DFT results

Formula & System & Theory & Remark & Result \\
\hline
intragranular diffusion of B in bulk Rh & - & rev-vdW-DF2 & the same calculation in r2SCAN missed its lab check & Arrhenius activation energy for diffusion, including any point-defect formation term 2.10 eV \\
Mo diffusion along the Σ7 (21-30)[0001] symmetric tilt grain boundary in hcp Ru & - & r2SCAN & this method missed its lab check & activation enthalpy of diffusion in the [4-510] direction, including any defect formation enthalpy 3.75 eV \\
Zn migration along the Ti-terminated Rh(111)/TiN(111) coincidence interface & 16:13 lattice match, 13.9° rotation, strains of -0.4% and -0.4% in TiN & PBEsol & the same calculation in r2SCAN missed its lab check; an idealized interface; metastable, as the host can rebuild around the defect & activation enthalpy of diffusion in the [-101] direction, including any defect formation enthalpy 3.43 eV; activation enthalpy of diffusion in the [1-21] direction, including any defect formation enthalpy 3.43 eV; activation energy in the easiest direction minus the bulk value -0.39 eV; ΔQ + E_seg for the direction of lowest activation energy, with ΔQ = Qgb − Q_bulk -0.54 eV \\
intragranular diffusion of H in bulk W & - & RPBE & the same calculation in r2SCAN missed its lab check & Arrhenius activation energy for diffusion, including any point-defect formation term 0.20 eV \\